formula, symmetry, case, experimental value, functional, result
AuP5O13, P21, interstitial H, -, "the study of a defect (r²SCAN+rVV10, against HSE06's band edges)", "defect's formation energy in mid-gap, under the growth that favours it 1.38 eV"
SbB3O6, R32, -, -, DFT-HSE06, theoretical least direct gap 5.99 eV; density 2.90 g/cm³
monoclinic FeAs3, C2/c, -, -, DFT-r2SCAN, volume 17.2 Å³ per atom
orthorhombic Rh5Al3, Cmmm, -, -, DFT-r2SCAN, bulk modulus 222 GPa
rock-salt PbS, -, -, -, r²SCAN+rVV10, magnetic moment 0.00 μB per atom
Gd3Lu4ScH8O8, P1, -, -, DFT-r2SCAN, density 7.08 g/cm³; energy above competing phases 65 meV/atom; cohesive energy 5.50 eV/atom
BaLa3Sb2Te2, P4/mmm, -, -, r²SCAN+rVV10, bulk modulus 51 GPa
BaCu6CdIn6O14, R-3, -, -, DFT-HSE06, volume 14.7 Å³ per atom
hexagonal RbTaW6S14, P-6, -, -, DFT-HSE06, theoretical band gap with spin-orbit coupling 1.97 eV
monoclinic Cu2Ti3O7, P2_1/c, -, -, DFT-r2SCAN, magnetic moment 0.00 μB per atom
orthorhombic SiC, Cmc2_1, -, "SiC (phase not stated): density 3.21 g/cm³ (300 K), cohesive energy 1230 kJ/mol, or 6.374 eV per atom (298 K, enthalpy of atomization at 25 C)", DFT-r2SCAN, density 3.19 g/cm³; energy above competing phases 36 meV/atom; cohesive energy 6.41 eV/atom
trigonal SrCaN, P3m1, -, -, vdW-DF-cx, "barrier to sliding 0.25 meV/Å²; barrier to sliding, at the harder gap if there are two 0.49 meV/Å²"
orthorhombic CsRbSc4Hf6N12, Pmma, -, -, DFT-r2SCAN, theoretical band gap 0.00 eV
tetragonal HgZn3Te4(001), I-42m, -, -, r²SCAN+rVV10, surface energy 0.44 J/m²
tetragonal TlAg4Mg8Ga3Se16, P-4m2, -, -, HSEsol, theoretical band gap with spin-orbit coupling 1.99 eV; density 4.69 g/cm³; energy above competing phases 21 meV/atom
monoclinic La2O(O2)2, C2/m, spin-restricted, -, DFT-r2SCAN, formation energy -2.63 eV per atom
tetragonal Sc3RuCl4, I4/m, -, -, r²SCAN+rVV10, volume 25.6 Å³ per atom
Ba5Pa4O15, P-3c1, -, -, DFT-r2SCAN, shear modulus 48 GPa; Young's modulus 123 GPa
Li2H4TeO6, C2/c, -, -, DFT-HSE06, theoretical band gap 5.09 eV
tetragonal GdVO4(310), I4_1/amd, -, -, DFT-r2SCAN, surface energy 0.77 J/m²
rhombohedral Pb3BiIr4O14, R-3m, -, -, DFT-r2SCAN, density 11.11 g/cm³; energy above competing phases 1 meV/atom; cohesive energy 4.70 eV/atom; states at Fermi level 0.28 per eV per atom
rhombohedral SrLa2O3S, R3m, -, -, DFT-r2SCAN, magnetic moment 0.00 μB per atom
rhombohedral KGd(CO3)2, R-3, -, -, DFT-r2SCAN, formation energy -2.26 eV per atom
orthorhombic ZrPdAgAu, Pmn2_1, -, -, DFT-r2SCAN, density 11.96 g/cm³; energy above competing phases 90 meV/atom; cohesive energy 4.53 eV/atom; states at Fermi level 0.53 per eV per atom